First-principles data

r2SCAN on r2SCAN+rVV10 geometries predicts that a C atom (in C5H16NSi, which has no bond to the surface; bonded to 3 H and Si; C-Si 1.86 Å) of reacted SiMe3(NMe2) (turned into C5H16NSi (with H from the slab, with no bond to the surface)) on α-quartz SiO2(10-10) with 7.6 vicinal silanols per nm² (coverage 0.76 per nm²) (remark: other products may be lower) has a C Bader charge (ground state) of -0.77 e, a Bader charge of C with the core hole (hole charge included) of -1.41 e and an increase in the adsorbate's Bader electron population with the core hole (an overestimate of the charge transfer) of 0.06.
r2SCAN+rVV10 + harmonic transition-state theory on rescaled r2SCAN geometries and vibrations predicts that migration of the argon interstitial in Ta<sub>2</sub>N (ditantalum nitride) [#162] ([001] direction, where diffusivity is lowest) (remark: not checked against measurements; the lowest interstitial has a host atom off its site, which may take a high barrier to reach; in the undisturbed crystal it would dissolve less, bind to vacancies more strongly and perhaps move faster; the small cell strains the saddle, raising its energy; most of the impurity would be trapped at vacancies, so a measured diffusivity would be lower) has a log10 diffusivity (m²/s, T = 100 °C) of -26.1, a log10 diffusivity (m²/s, T = 400 °C) of -17.6, a log10 diffusivity (m²/s, T = 800 °C) of -13.6, a diffusion E<sub>a</sub> (local Arrhenius slope, 400 °C) of 1.41 eV and a common logarithm of the diffusion frequency factor D₀ in m²/s at 400 °C of -7.0.
rev-vdW-DF2 predicts that the reaction Ru(dmbd)(CO)3* → Ru(dmbd)(CO)2* + CO* on Al-terminated RuAl(100) precovered with 1.2 dmbd per nm² (1.61 nm² cell, dmbd: 2,3-dimethylbutadiene) (remark: this method missed its lab check on clean surfaces' barriers; the barrier may be far too high, as the path may not begin at the reactant's lowest pose; the saddle has no imaginary mode on a rigid slab; it binds differently on the clean surface) has a ΔE<sub>a</sub>,app (covered − clean), with gas-phase reference states of 0.18 eV.
HSE06-D3(BJ) on r2SCAN+rVV10 geometries predicts that one H atom on free-standing monolayer h-BN with a four-atom hole (one B and its three neighbours) (remark: r2SCAN+rVV10 missed the one such barrier measured; bonds of the sheet break open; only between two bound sites, not for getting free; leaving the opening costs more; partly strain, at r2SCAN+rVV10's lattice constant) has a permeation barrier across the sheet relative to the landing site of 0.30 eV.
RPBE//r2SCAN+rVV10 gives the reaction O(surface) + F2(g) → 2 F(surface) + 1/2 O2(g) on hexagonal La<sub>2</sub>O<sub>3</sub>(0001), initially bare, with 0.8 O per nm² each replaced by 2 F (1.20 nm^2 surface supercell) (remark: not checked against measurements) an average ΔE of reaction over the coverage range from zero to the present coverage of -4.93 eV.
r2SCAN gives monoclinic (P21/c) Hf0.5Zr0.5O2 with Tm on 12.5% of the cation sites and compensating vacancies on 3.12% of the O sites (stress-free, one quasi-random Hf14Zr14Tm4O62 cell) (remark: not checked against measurements) a shortest pseudocubic lattice parameter of 5.174 Å, a pseudocubic lattice parameter b<sub>pc</sub>, with a<sub>pc</sub> ≤ b<sub>pc</sub> ≤ c<sub>pc</sub> of 5.217 Å and a longest pseudocubic axis of 5.332 Å.
r2SCAN gives brittle cleavage parallel to the (111) crystallographic plane of SrF<sub>2</sub> (strontium fluoride) [#225] (fluorite lattice, both fracture surfaces ending in F layers, originally 1.67 Å apart) (remark: not checked against measurements) a work of cleavage into two relaxed (1×1) surfaces of 0.881 J/m2, an unrelaxed work of separation (both surfaces combined) of 0.888 J/m2, an ideal cleavage strength (rigid separation) of 7.82 GPa, a crack opening at the maximum of the traction–separation curve of 0.41 Å and a rigid separation energy per cut bond of 0.16 eV.
ωB97X-D3(BJ) gives gaseous Nb(tBu)Cl4⁺ (doublet, in loosely held pieces, cation of: (tert-butyl)tetrachloroniobium) a zero-point energy E<sub>ZP</sub> of 3.368 eV.
rev-vdW-DF2 gives one palladium atom incorporated on the zirconium sublattice of ZrSi<sub>2</sub> at 4.3 Å below the silicon-terminated (021) face (c < a < b setting) (remark: this method missed its lab check on pure metals) a substitutional formation energy E<sub>form</sub> (Pd supplied by solid palladium, Zr removed to solid zirconium) of 3.06 eV and an energy change on moving the impurity to this site from an equivalent site 4.6 Å below the surface of 0.15 eV.
HSE06 gives a Si vacancy with added H near the interface of pseudomorphic Si0.5Ge0.5 on Si(001) (3.4 Å into the Si from interface 1) (remark: one site in one model) a net spin magnetic moment in charge state -1 of 0.00 μB, a nearest-neighbor distance of the H atom, to Si, charge state -1 of 1.489 Å and a q<sub>IAO</sub>(H), charge state -1 of -0.09 e.
ωB97M-V/SMD//B3LYP-D4 predicts that the aqueous oxidation of the Si-Si bond of Si(OH)3-SiH2SiH3 (a cluster model of silicon) by HO2⁻ (3 further explicit waters, etchant at 1 mol/L, multistep oxidation) (remark: this method missed its lab check) has a Gibbs energy of activation at 25 °C taken as the largest increase from the reactants or any preceding minimum of 39.2 kJ mol⁻¹, a base-10 logarithm of the per-bond Eyring rate in s⁻¹ at 25 °C and an etchant concentration of 1 mol L⁻¹ of 5.9 and a decimal logarithm of the second-order Eyring rate coefficient per bond in dm³ mol⁻¹ s⁻¹ at 25 °C and infinite dilution of 9.1.
r2SCAN on HSE06 geometries predicts that the point defect Rh<sub>Hf</sub> in baddeleyite-type hafnia (charge +1, spin 1, about C1 symmetry, nucleus: Hf with 7 O at 2.02 to 2.30 Å, 3.45 Å from the atom with the most spin) has an integrated spin magnetization in the atom's Voronoi volume of 0.001 electrons.
harmonic transition-state theory on RPBE//rev-vdW-DF2 predicts that the reaction Sc(N(CH3)2)3* → Sc(N(CH3)2)2* + N(CH3)2* on Al/Sc-terminated Al3Sc(111) precovered with 6.9 CH3 per nm² (cell cross-section 2.03 nm^2) (remark: getting through the layer probably has a higher barrier; may be too fast, as any rise to the separated fragments isn't counted; the reactant is unbound in this method, so this means little) has a log10 of the forward rate constant in s⁻¹ at 200 °C of -14.5, a log10 of the forward rate constant in s⁻¹ at 300 °C of -10.2 and a log10 of the forward rate constant in s⁻¹ at 400 °C of -7.2.
r2SCAN+rVV10 gives the etch step (*Si)3CH + NF2(g) → (*Si)3C• + NHF2(g) (NF2• taking H) on hydrogen-terminated 4H-SiC(000-1) with one C-H bond per top-layer C atom (supercell cross-section 0.98 nm²) (remark: not checked against measurements; on the hexagonally stacked one of this polytype's two terraces; the product is barely a minimum) a reaction energy from separated reactants to adsorbed products of 0.63 eV and an energy required to desorb the volatile reaction product of 0.51 eV.
rev-vdW-DF2//r2SCAN+rVV10 predicts that the reaction Zr(N2H4)* + N2H4(g) → Zr(N2H4)2* at the added Zr atom (originally bonded to 6 F) on β-ZrF<sub>4</sub>(100) with one extra ZrF<sub>4</sub> unit (1.54 nm^2 surface supercell) (remark: not checked against measurements; a state may be metastable) has a reaction energy of the ligand's uptake of -1.30 eV.
HSE06 on r2SCAN geometries gives an O atom (bonded to 2 In and 1 Ga; 3.30 Å from the defect) at interstitial H (charge +1; as a hydroxyl; nearest metals Ga at 2.4 Å, In at 2.6 Å, Ga at 2.8 Å, Ga at 2.9 Å and In at 3.0 Å) in a-InGaO (In:Ga = 2:1) (remark: such values missed their lab check; a learned potential made the glass) an oxygen-17 quadrupolar coupling C_Q of 4.57 MHz.